{"formula": "Sn3Ge2S2Se8", "sg": "P-3m1, trigonal", "xc": "r2SCAN+D3(BJ)", "N(E) within ~0.4 eV of E_F [states/eV per atom]": 0.195}
{"formula": "Ag2Au5Zr", "sg": "I4/mmm, tetragonal", "xc": "DFT (r2SCAN)", "N(E) within ~0.4 eV of E_F [states/eV per atom]": 0.361}